First-principles data

When Ti4Hg3SrO12 (space group R3) is calculated with DFT (r2SCAN), the formation energy is -2.42 eV per atom.

When Rb2Pt2Ge (space group Immm) is calculated with DFT (r2SCAN), the shear modulus is 23 GPa and the Young's modulus is 58 GPa.

When LiSb4Se4S4 (space group F-43m) is calculated with r2SCAN+rVV10, the spin polarisation of the current, negative for the minority spin is 0.00 %, the root-mean-square Fermi velocity is 4.32 10⁵ m/s, the lowest plasma frequency of any direction is 2.74 eV, the resistivity times mean free path is 29.6 10⁻¹⁶ Ω m², the resistivity times mean free path, along the best axis is 29.6 10⁻¹⁶ Ω m² and the resistivity times mean free path, along the worst axis is 29.6 10⁻¹⁶ Ω m².

We ran PBEsol, with HSE06's band energies on chalcopyrite GaCuTe2 (space group I-42d) (carriers: holes) and found that its acoustic phonons' share of the holes' resistance, to the nearest 5% is 10 % and its holes' density-of-states mass on HSE06's bands is 0.40 mₑ.

We ran DFT (r2SCAN) on MgHfSb2O8 (space group Cmmm) and found that its calculated least direct gap is 2.47 eV.

We ran DFT (r2SCAN) on ordered Na1.5Li1.5Ge (space group P63/mcm) and found that its density is 2.40 g/cm³, its energy above competing phases is 135 meV/atom, its cohesive energy is 2.09 eV/atom and its states at Fermi level is 0.20 per eV per atom.

We ran r2SCAN+U on LiCoSiO4 (space group P4122) and found that its Debye mean of the sound speeds is 5.66 km/s, its highest sound speed in any direction is 9.35 km/s, its lowest sound speed in any direction is 4.30 km/s, its acoustic impedance of a polycrystal is 38.7 MRayl and its least lattice thermal conductivity at 300 K by Cahill's model is 1.70 W/(m K).

We ran DFT (r2SCAN) on PtHg (space group P4/mmm) and found that its bulk modulus is 164 GPa.

We ran Boltzmann equation in r2SCAN, with Gd's mass set to 91.2 on RuNi2Zr2GdSb3 (space group P3m1) (temperature: 300, mass of: Gd, mass: 91.2) (remark: without scattering by spins) and found that its lattice thermal conductivity along b at 300 K by the Boltzmann equation in r2SCAN, with one element's mass changed is 7.73 W/(m K) and its lattice thermal conductivity along c at 300 K by the Boltzmann equation in r2SCAN, with one element's mass changed is 6.55 W/(m K).

When MnCoSe2 (space group I-42d) is calculated with HSEsol, the volume is 23.2 Å³ per atom.

We ran r2SCAN+rVV10 on the MoTeSe(010) surface (space group Pm) and found that its surface energy is 1.05 J/m².

When BeZnS2 (space group P-4m2) (temperature: 300) is calculated with Boltzmann equation in the hybrid HSE06, the mean lattice thermal conductivity at 300 K by the Boltzmann equation in HSE06 is 27.92 W/(m K), the lattice thermal conductivity in HSE06 at 300 K in the worst direction is 21.1 W/(m K), the ratio of the best direction's lattice thermal conductivity to the worst's at 300 K by the Boltzmann equation in HSE06 is 1.48, the mean width of the phonons, as a share of their frequency, at 300 K by the Boltzmann equation in HSE06 is 0.61 % and the share of the lattice thermal conductivity that is tunnelling between modes at 300 K by the Boltzmann equation in HSE06 is 0.24 %.

We ran DFT (r2SCAN) on AgAsSe (space group Pnma) and found that its shear modulus is 11 GPa and its Young's modulus is 29 GPa.

When LaAsS3 (space group Pna21) is calculated with r2SCANh, of the electrons alone, at long wavelengths, the birefringence is 0.081 and the refractive index is 2.720.

When CaF2-type NiSi2 is calculated with DFT (r2SCAN), the shear modulus is 58 GPa and the Young's modulus is 156 GPa.

When NbHfP (space group Pnma) is calculated with DFT (r2SCAN), the net magnetic moment is 0.00 μB per atom.

We ran r2SCAN+rVV10 on Be4GeTe5 (space group P63mc) and found that its formation energy is -0.34 eV per atom.

We ran DFT (r2SCAN) on ZnCo8Fe4Mn3 (space group Pm-3m) and found that its net magnetic moment is 2.08 μB per atom.

When YSbSe3 (space group Pnma) is calculated with DFT (r2SCAN), the formation energy is -1.17 eV per atom.

When Li5Mn3As4 (space group P-43m) (double counting: fixed, bands: r2scan, kelvin: 600, wavelength: 5000) is calculated with r2SCAN+DMFT at 600 K with no U on the anions and a fixed double counting, the paramagnet's gap in DMFT's optics is 0.0 eV, the reflectance at 5000 nm by DMFT is 68 %, the absorption coefficient at 5000 nm by DMFT is 12.7 per μm, the weight of the conductivity under 0.5 eV by DMFT, as a share of the bands' is 35 %, the solar absorptance of a flat surface by DMFT is 62 % and the daylight transmittance of a metal's 10 nm film by DMFT is 46 %.

When Ru3Ir (space group P63/mmc) is calculated with DFT (r2SCAN), the reflectance at 58.4 nm by TDDFT is 33.4 %, the reflectance at 30.4 nm by TDDFT is 1.35 %, the depth of absorption at 58.4 nm by TDDFT is 3.5 nm and the depth of absorption at 30.4 nm by TDDFT is 17.6 nm.

When TaRbN2 (space group I-42d) is calculated with DFT (r2SCAN), the shear modulus is 20 GPa and the Young's modulus is 55 GPa.

When Ti3MgLa2Ba2O12 (space group R-3m) is calculated with DFT (r2SCAN), the formation energy is -3.46 eV per atom.

We ran Boltzmann equation in the hybrid HSE06 on K2B2S5 (space group Pbcn) (temperature: 300) and found that its mean width of the phonons, as a share of their frequency, at 300 K by the Boltzmann equation in HSE06 is 14.55 %.

We ran r2SCAN+rVV10 on Al2MgGeN4 (space group Pmn21) and found that its volume is 11.0 Å³ per atom.

We ran DFT (r2SCAN) on Al6Ga6MgTb4 (space group Im-3m) and found that its mean linear thermal expansion at 300 K in the full quasi-harmonic approximation by r2SCAN is 15.9 10⁻⁶/K, its share of the positive part of the expansion at 300 K that modes with a negative Grüneisen parameter cancel, by r2SCAN is 0.00 % and its thermal pressure coefficient with every mode excited by r2SCAN is 3.47 MPa/K.

When TiMgBi2O6 (space group P21/c) is calculated with HSE06, of the electrons alone, at long wavelengths, the birefringence is 0.066 and the refractive index is 2.456.

When the Al2Pd2Sr(001) surface (space group I4/mmm) is calculated with DFT-PBEsol, the surface energy is 0.97 J/m².

When Co2P (space group Fm-3m) (spin-orbit: if heavy) is calculated with DFT (r2SCAN), the resistivity at 300 K of a square wire 8 nm wide in r2SCAN, with any correction for spin-orbit coupling is 14.1 μΩ cm.

When WV2Hf2O12 (space group Pbcn) is calculated with DFT (r2SCAN), the formation energy is -2.93 eV per atom.

When the Zn15Mg2K2(01-12) surface (space group R-3m) is calculated with DFT (r2SCAN), the work function is 3.08 eV.

We ran r2SCAN+rVV10 on Mg2La8P3S6 (space group P-3m1) and found that its width of the hyperbolic range of photon energy is 0.00 eV, its chroma C* is 14, its lightness L* is 50, its redness a* is -6, its yellowness b* is -13 and its least plasma energy over polarisations is 0.50 eV.